TASK predicts that nitrogen interstitial close to the SiO2/Si3N4 interface (5.9 Å into the amorphous Si3N4 from interface 1, bonded to 3 Si at charge +1, bonded to 3 Si at charge -1) (remark: one site in one model; shallow levels aren't counted; the defect moves or rebonds away from this site) has a stable charge with the Fermi level at the VBM of amorphous Si3N4 of 1 e and a stable charge with the Fermi level at the CBM of amorphous Si3N4 of -1 e.

ωB97M-V//ωB97X-D3(BJ) predicts that the gas-phase ion-pair formation e⁻ + La(NH2)(NEtMe)2 → La(NH2)(NEtMe)⁺ + NEtMe⁻ + e⁻ (remark: not checked against measurements) has a thermochemical threshold energy at 0 K of 7.51 eV.

LAK on r2SCAN geometries gives an O atom (bonded to 4 Zn; 2.90 Å from the defect) at an O vacancy holding one H (charge +1; as H on metal; the missing O was bonded to 2 Ga and 2 Zn; nearest metals Ga at 1.8 Å, Ga at 2.1 Å, Zn at 2.4 Å, Zn at 2.4 Å and Zn at 3.5 Å) in amorphous ternary oxide containing gallium and zinc in a mole ratio of 1 to 1 (remark: such values missed their lab check; a learned potential made the glass) a quadrupole coupling C_Q of ¹⁷O of 2.74 MHz.

r2SCAN+rVV10//rev-vdW-DF2 gives Al(CH3CH(CH2)CH3)Br2 on Al-terminated D0_23 ZrAl3(110) (remark: the same calculation in rev-vdW-DF2 missed its lab check on binding energies) a harmonic free energy of adsorption at 10 Pa (200 °C) of -0.86 eV, a harmonic free energy of adsorption at 10 Pa (300 °C) of -0.58 eV and a harmonic free energy of adsorption at 10 Pa (400 °C) of -0.30 eV.

hybrid DFT (HSE06) predicts that missing O atom with 2 H atoms added, near the boundary of amorphous La2O3 on amorphous HfO2 (0.5 Å into the amorphous HfO2 from interface 1) (remark: one site in one model) has a net spin moment (charge state 0) of 0.00 μB.

harmonic transition-state theory on RPBE//rev-vdW-DF2 predicts that the reaction Al(CH3)2Cl* → Al(CH3)Cl* + CH3* on Al-terminated Al3Ti(110) precovered with 3.6 N(CH3)2 per nm² (1.4 nm² cell) (remark: an adsorbed state may be short-lived; the layer rearranges into a higher form than its reference, and a lower one may exist; no saddle, as the path falls straight to the products; may be too fast, as any rise to the separated fragments isn't counted; the reactant is unbound in this method, so this means little) has a log10 of the forward rate constant in s⁻¹ (200 °C) of -0.5, a log10 of the forward rate constant in s⁻¹ (300 °C) of 1.4 and a log10 of the forward rate constant in s⁻¹ (400 °C) of 2.7.

G0W0@ωB97X-D3(BJ)//ωB97X-D3(BJ) predicts that gaseous TiCl3(OPh) (name: trichloro(phenoxo)titanium) (remark: not checked against measurements) has a binding energy of occupied level 13 (counted from the highest, with levels of like energy grouped) of 13.5 eV, a binding energy of occupied level 14 (counted from the highest, with levels of like energy grouped) of 13.5 eV, a binding energy of occupied level 15 (counted from the highest, with levels of like energy grouped) of 14.9 eV, a binding energy of occupied level 16 (counted from the highest, with levels of like energy grouped) of 15.1 eV, a binding energy of occupied level 17 (counted from the highest, with levels of like energy grouped) of 15.5 eV and a binding energy of occupied level 18 (counted from the highest, with levels of like energy grouped) of 16.2 eV.

TASK gives an O vacancy with 2 N in place of 2 O beside it near the interface of Al2O3 on As-terminated In0.5Ga0.5As(001) (1.0 Å into the amorphous Al2O3 from interface 1, the upper As-terminated (001) face of In0.5Ga0.5As against Al2O3) (remark: one site in one model; a metastable level in HSE06; includes a wider rearrangement of the stack; the same calculation in HSE06 missed its lab check) a transition level above valence band of In0.5Ga0.5As (-1/-2) of 0.29 eV.

a collision-limit estimate on ωB97M-V//PBE0-D3(BJ) predicts that the gas-phase reaction Li(C5Me5) → Li + C5Me5 (remark: not checked against measurements) has a log10 of an upper bound on the high-pressure rate constant in s⁻¹ (200 °C) of -17.1, a log10 of an upper bound on the high-pressure rate constant in s⁻¹ (300 °C) of -11.1 and a log10 of an upper bound on the high-pressure rate constant in s⁻¹ (400 °C) of -6.9.

HSE06 + transition-state theory with a kT/h prefactor predicts that oxygen vacancy near the SiO2/Ge(001) interface (0.5 Å into the amorphous SiO2 from interface 1, total charge +1, reaction: Si-H-Ge → Si-Ge + H on a nearby anion) (remark: one path at one site in one model; not checked against measurements) has a log10 of the zero-point-corrected forward rate per second (at 125 °C) of -8.1 and a log10 of the zero-point-corrected forward rate per second (at 400 °C) of 0.7.

DFT (r2SCAN) predicts that ZnO:Sc (P6₃mc) with [Sc] = 5.9×10²⁰ cm⁻³ (1.39% of Zn sites) (periodic array of neutral dopants, at the undoped r2SCAN lattice, no spin-orbit coupling) (remark: the same calculation in HSE06 missed its lab check) has a calculated change in the band gap (undoped host with as many electrons in jellium) of -0.012 eV, a rise of the absorption edge (undoped host with as many electrons in jellium) of 0.947 eV, an optical effective mass (undoped host with as many electrons in jellium) of 0.395 m_e and a unscreened plasma energy (undoped host with as many electrons in jellium) of 1.43 eV.

RPBE on r2SCAN+rVV10 geometries predicts that a shorted capacitor of wurtzite Al0.67Sc0.33N (0001) between Mo(110) electrodes (8 cation planes thick, ordered alloy with zigzag chains of the rarer cation, bcc Mo strained to fit the film, single domain, with In in place of all the outermost cations at its top interface) (remark: not checked against measurements; an interface reacted) has a difference between the polarities in the two interfaces' mean electron barrier (polarized up minus down) of -0.40 eV and an energy difference between the polarities (polarized up minus down) of -0.41 J/m².

hybrid DFT (HSE06) predicts that Mo on C's site in C (Fd-3m) (charge -1, spin 1/2, about D2d symmetry, nucleus: C with 4 C at 1.50 to 1.56 Å, 2.59 Å from the atom with the most spin, mean of 8 alike) has an isotropic ¹³C hyperfine coupling a of 9.71 MHz, an axial ¹³C hyperfine coupling b (A∥ = a + 2b) of 1.28 MHz, a net spin on the atom (in its Voronoi cell) of 0.008 electrons, a net s spin on the atom (in its PAW sphere) of 0.001 electrons and a net p spin on the atom (in its PAW sphere) of 0.003 electrons.

HSE06 on r2SCAN+rVV10 geometries predicts that Pca2₁ HfO2 with Mg on 3.12% and W on 3.12% of the cation sites (stress-free, one quasi-random Hf30MgWO64 cell, uniform polarization reversal with oxygen crossing the cation planes, through Pbcm) has a calculated band gap (at the transition state) of 3.7 eV.

DFT (r2SCAN) gives a Zn atom (bonded to 4 O; 3.82 Å from the defect) at an O vacancy holding one H (charge -1; as H on metal; the missing O was bonded to 4 Zn; nearest metals Zn at 1.6 Å, Zn at 1.8 Å, Zn at 1.8 Å, Zn at 2.5 Å and Zn at 3.4 Å) in amorphous Ga-Zn oxide (Ga:Zn = 1:5) (remark: not checked against measurements; a learned potential made the glass; metals trap two of the electrons, and in HSE06 such forms are almost never as stable as charge +1; without the cell's charged background, about 0.2 eV higher per unit of positive charge; with the core hole its sign may differ) an initial-state Zn 1s binding-energy shift (relative to its element's mean in the defect-free film) of -0.10 eV and an initial-state Zn 1s binding-energy shift (relative to the same atom without the defect) of 0.01 eV.

LAK on r2SCAN geometries predicts that the nearest metal to an H on metal at interstitial H (charge -1) in amorphous 1:4:1 indium-gallium-zinc oxide (remark: such values missed their lab check; a learned potential made the glass; some sites include a lasting rearrangement of the glass; most sites probably have a lower form) has a size of the quadrupole coupling C_Q of ⁷¹Ga (highest of 21 sites where that is Ga) of 31.5 MHz, a scatter (1σ) of the size of the quadrupole coupling C_Q of ⁷¹Ga (over 21 sites where that is Ga) of 6.3 MHz, a size of the quadrupole coupling C_Q of ⁷¹Ga (mean over the 7 sites where it's bonded to 3 O and 1 H) of 17.7 MHz, a size of the quadrupole coupling C_Q of ⁷¹Ga (mean over the 10 sites where it's bonded to 4 O and 1 H) of 20.8 MHz and a size of the quadrupole coupling C_Q of ⁷¹Ga (mean over the 4 sites where it's bonded to 5 O and 1 H) of 18.8 MHz.